CoNi2Al3 (Cmmm) / PBEsol / density of states within about 0.2 eV of the Fermi energy 0.590 states/eV per atom
fluorite-type strontium chloride (#225), (110) slab, thickness t = 22.0 Å / HSE06@PBE / electron affinity χ 1.28 eV
L10 NiCu, (110) slab, thickness t = 7.0 Å / WC / surface energy γ 2.50 J m⁻²
niggliite (PtSn), (11-20) slab, thickness t = 6.2 Å / r2SCAN (remark: doubtful: it includes the strain energy of another functional's geometry) / surface energy γ 1.13 J m⁻²